Computed values

ωB97X-D3(BJ) predicts that the product complex of the gas-phase protolysis Rh(cod)Cp + HBr → Rh(cod)Br + CpH (singlet; cod: 1,5-cyclooctadiene) has a r(Rh–C) of the scissile bond of 2.15 Å, a Mayer bond order of the Rh–C bond broken in the reaction of 2.38, a r(H–Br) of the scissile bond of 2.61 Å, a Mayer bond order of the H–Br bond broken in the reaction of 0.00, a separation of the rhodium and bromine atoms between which the reaction forms a bond of 2.58 Å and a Mayer bond order of the new Rh–Br bond made by the reaction of 0.76.

ωB97X-D3(BJ) predicts that the reactant complex of the gas-phase ligand exchange Rh(MeCp)(chd) + AlCl3 → Rh(chd)Cl + Al(MeCp)Cl2 (singlet; chd: 1,3-cyclohexadiene) has a r(Rh–C) of the scissile bond of 2.23 Å, a Mayer bond order of the Rh–C bond broken in the reaction of 1.58, a r(Al–Cl) of the scissile bond of 2.11 Å, a Mayer bond order of the Al–Cl bond broken in the reaction of 1.15, a separation of the rhodium and chlorine atoms between which the reaction forms a bond of 5.14 Å and a Mayer bond order of the new Rh–Cl bond made by the reaction of 0.00.